With r2SCAN, we obtain for CsPd2P2 (Cmcm) a heat of formation of -0.61 eV atom⁻¹.
Calculations on NaFeVO4 (Pc) with r²SCAN+U yield a heat of formation of -2.06 eV atom⁻¹.
With r2SCAN, we obtain for Zr5Si3B (P63/mcm) a heat of formation of -0.87 eV atom⁻¹.
Calculations on Rb2PbAs2 (Ibam) with HSE06 yield a heat of formation of -0.32 eV atom⁻¹.
With r2SCAN, we obtain for Ba2YbWO6 (Fm-3m) a heat of formation of -3.09 eV atom⁻¹.
Calculations on AsCl5 (Pmmn) with r²SCAN+rVV10 yield a heat of formation of -0.65 eV atom⁻¹.
Calculations on K3Y3Sb4 (I-43d) with r2SCAN yield a heat of formation of -0.62 eV atom⁻¹.
Calculations on Co8N (P4/mmm) with r2SCAN yield a heat of formation of 0.07 eV atom⁻¹.
With r2SCAN, we obtain for RbPdF6 (R-3) a heat of formation of -1.79 eV atom⁻¹.
With r²SCAN+D4, we obtain for S2O3F2 (P1) a heat of formation of -1.21 eV atom⁻¹.
With PBEsol, we obtain for LaHf3N5 (Cm) a heat of formation of -1.62 eV atom⁻¹.
With r²SCAN+rVV10, we obtain for Rb2AgBiI6 (P-3) a heat of formation of -0.94 eV atom⁻¹.
With r2SCAN, we obtain for Na2CrF4 (P21/c) a heat of formation of -2.87 eV atom⁻¹.
Calculations on RbOH (Cmc21) with PBE yield a heat of formation of -1.28 eV atom⁻¹. Experiment gives RbOH (orthorhombic) a formation enthalpy of -413 kJ/mol, or -1.43 eV/atom (298 K).
With PBE0, we obtain for NaPF6 (F-43m) a heat of formation of -2.85 eV atom⁻¹.
With r²SCAN+rVV10, we obtain for KAgZnS2 (Cmme) a heat of formation of -0.85 eV atom⁻¹.